Bi$_2$CuO$_4$ (I4/mmm); HSE06 hybrid DFT; calculated band gap: 2.02 eV; vs expt.: Bi2CuO4 (phase not stated): band gap 1.5 eV (photocathode material)